Simulation summary

With PBEsol on r2SCAN geometries, we obtain for a lattice O atom given an initial recoil energy in Al2O3 (corundum structure, bonded to 4 Al, 190-atom cell at 0 K, kicked along [-0.2 -0.8 1 -0.17], 61° from pointing at a bonded neighbour, on a line that passes 0.9 Å from the Al atom 3.1 Å ahead, one trajectory after a recoil of 24.8 eV) (remark: not checked against measurements) a highest potential energy of any trajectory frame, referenced to the ideal crystal of 18.85 eV.